{"compound": "clean, distorted cubic TaN(100) surface", "system": "surface Ta atom (bonded to 5 N, and to Cl of the adsorbate; 0.7 Å below the adsorbate-free surface's top heavy atom; one of 2 alike) beside intact adsorbed ZrCl4, coverage 0.65 × 10¹⁴ cm⁻²", "method": "PBEsol ΔSCF on r2SCAN+rVV10 geometries", "remark": "its lab check passed, but had no case like this; the thin slab distorts; the surface is metastable, as it has a lower form; the slab is probably too thin, so it may be 0.4 eV off; its calibration, in a metal, may not carry over", "Ta 4f7/2 BE (vs. EF, one-point calibration to experiment) [eV]": 23.91}